We ran HSE06 on neutral silicon on the ruthenium site in CaRuIrSi₂ (I-4m2) (25-atom cell) and found that its DOS within ~0.4 eV of EF is 0.304 states/eV per atom. We ran vdW-DF-cx on TiRhPtAu (I-4m2) and found that its DOS within ~0.4 eV of EF is 0.627 states/eV per atom. When a neutral indium vacancy in FeNi₂InC (P4/mmm) (30-atom cell) is calculated with HISS (remark: not the ground state), the DOS within ~0.4 eV of EF is 0.273 states/eV per atom, the spin polarization around the Fermi energy is 2.61 %, the total spin magnetic moment of the cell is 17.05 Bohr magnetons and the largest single-site spin moment (m_max) is 3.167 Bohr magnetons. We ran HSE06 on substitutional manganese on the ruthenium site in RuZnSn₄ (I4/mcm) (1 in 4) (remark: doubtful: the k-mesh, or the interpolation on it, may be too coarse) and found that its DOS within ~0.4 eV of EF is 0.134 states/eV per atom. We ran r2SCAN on Zr₂Pt₄S₆AsSe₅ (Cm) (far pair) and found that its DOS within ~0.4 eV of EF is 0.196 states/eV per atom. We ran HSE06 on substitutional zinc on the silver site in Sc₃AgIn₂ (P-3m1) (1 in 6) and found that its DOS within ~0.4 eV of EF is 0.526 states/eV per atom. We ran PBEsol on Mg₂NiTe₃ (P6₃22) (remark: not the ground state; doubtful) and found that its DOS within ~0.4 eV of EF is 0.493 states/eV per atom and its highest Gamma-point phonon wavenumber of the calculated cell is 281.2 cm^-1. We ran optB88-vdW on Ta₄WTe₁₀ (Cm) and found that its DOS within ~0.4 eV of EF is 0.609 states/eV per atom. When substitutional aluminum on the chromium site in NbWCrN₃ (Cm) (1 in 4) is calculated with PBEsol, the DOS within ~0.4 eV of EF is 0.391 states/eV per atom, the spin polarization around the Fermi energy is -4.41 %, the total spin magnetic moment of the cell is 2.252 Bohr magnetons and the largest single-site spin moment (m_max) is 2.188 Bohr magnetons. We ran r2SCAN on Ru₂CoAl₃ (P4/nmm) and found that its DOS within ~0.4 eV of EF is 0.615 states/eV per atom. When Y substituting for Ta in Hf2TaS4Se2 (P3m1) (1 in 4) is calculated with HSEsol, the DOS within ~0.4 eV of EF is 0.154 states/eV per atom. When neutral interstitial hydrogen in ZnSn₂ (Fm-3m) (24-atom cell) is calculated with vdW-DF-cx (remark: doubtful), the DOS within ~0.4 eV of EF is 0.374 states/eV per atom. When substitutional magnesium on the lithium site in lithium cuprate (C2/m) (1 in 12) is calculated with PBEsol, the DOS within ~0.4 eV of EF is 0.209 states/eV per atom, the spin polarization around the Fermi energy is -67.28 %, the total spin magnetic moment of the cell is 4.999 Bohr magnetons and the largest single-site spin moment (m_max) is 0.517 Bohr magnetons. We ran HSE06 on Hf substituting for Zr (site 1 of 2) in Zr3TiN4 (I4/mmm) (16.7% Hf) and found that its DOS within ~0.4 eV of EF is 0.298 states/eV per atom. When Pb2Si3Ge5 (Imm2) is calculated with v2-sregTM, the DOS within ~0.4 eV of EF is 0.117 states/eV per atom. When neutral interstitial nitrogen in PdAu₃Al (C2/m) (30-atom cell) is calculated with r2SCAN+SOC, the DOS within ~0.4 eV of EF is 0.286 states/eV per atom. When Sn substituting for Cr in AlB2-type CrB2 (P6/mmm) (25% Sn) is calculated with r2SCAN+SOC, the DOS within ~0.4 eV of EF is 0.339 states/eV per atom, the total spin magnetic moment of the cell is 7.358 Bohr magnetons, the largest single-site spin moment (m_max) is 2.602 Bohr magnetons and the largest single-atom μ_orb (magnitude) is 0.017 Bohr magnetons. We ran HSE06 on neutral interstitial oxygen in InGaNAs (Cm) (32-atom cell) and found that its DOS within ~0.4 eV of EF is 0.066 states/eV per atom. When substitutional iron on the iridium site (next to 6 Sn and 3 U) in UIrSn (P-62m) (11.1% Fe) is calculated with r2SCAN (remark: doubtful), the DOS within ~0.4 eV of EF is 0.835 states/eV per atom, the spin polarization around the Fermi energy is 67.49 % and the largest single-site spin moment (m_max) is 2.225 Bohr magnetons. When Sc substituting for Fe in FeSi2 (P4/mmm) (12.5% Sc) is calculated with EV93, the DOS within ~0.4 eV of EF is 0.442 states/eV per atom, the spin polarization around the Fermi energy is 20.40 %, the total spin magnetic moment of the cell is 2.92 Bohr magnetons and the largest single-site spin moment (m_max) is 0.527 Bohr magnetons. When Ag substituting for W in D019 WIr3 (P63/mmc) (1 in 6) is calculated with r2SCAN+rVV10, the DOS within ~0.4 eV of EF is 0.522 states/eV per atom. When substitutional mercury on the aluminum site (next to 3 Al and 8 Cu) in η2-AlCu (5% Hg) is calculated with r2SCAN+SOC, the DOS within ~0.4 eV of EF is 0.210 states/eV per atom. When neutral tin on the platinum site in Hf₆PtSn (Pm-3) (32-atom cell) is calculated with r2SCAN+SOC, the DOS within ~0.4 eV of EF is 0.782 states/eV per atom. We ran SG4 on a neutral zirconium vacancy (next to 12 Al, 3 Y and 1 Zr) in YZr₃Al₈ (R3m) (36-atom cell) and found that its DOS within ~0.4 eV of EF is 0.355 states/eV per atom. When La₅Si₃O (P6₃/mcm) is calculated with TASK (remark: doubtful: the run may have ended in a false, metastable or unconverged electronic or spin state), the DOS within ~0.4 eV of EF is 0.430 states/eV per atom. When substitutional copper on the gold site in Pd₂AuZn (P4/mmm) (1 in 8) is calculated with r2SCAN, the DOS within ~0.4 eV of EF is 0.247 states/eV per atom. We ran HSE06 on substitutional bismuth on the tantalum site in C15 TaV₂ (Fd-3m) (12.5% Bi) and found that its DOS within ~0.4 eV of EF is 0.703 states/eV per atom. When neutral titanium on the iridium site in TiIrSi (Pnma) (24-atom cell) is calculated with HSE06 (remark: doubtful: the average over energy may be far from the value at the Fermi level itself, and can even change the other way), the DOS within ~0.4 eV of EF is 0.401 states/eV per atom. When Zr₄Ir₃PtGa₂Al₂ (Imm2) is calculated with SOGGA, the DOS within ~0.4 eV of EF is 0.592 states/eV per atom. When substitutional chlorine on the oxygen site in Ba₂HfFeO₆ (Fm-3m) (1 in 18) is calculated with r2SCAN, the DOS within ~0.4 eV of EF is 0.117 states/eV per atom, the spin polarization around the Fermi energy is 54.19 %, the total spin magnetic moment of the cell is 13 Bohr magnetons and the largest single-site spin moment (m_max) is 3.657 Bohr magnetons. When Bi substituting for Ag in RhAgF6 (R-3) (1 in 4) is calculated with HSE06, the DOS within ~0.4 eV of EF is 0.056 states/eV per atom, the spin polarization around the Fermi energy is -99.97 %, the total spin magnetic moment of the cell is 6 Bohr magnetons and the largest single-site spin moment (m_max) is 0.667 Bohr magnetons. We ran r2SCAN on Zn substituting for Al in B2 NiAl (Pm-3m) (25% Zn) and found that its DOS within ~0.4 eV of EF is 0.482 states/eV per atom.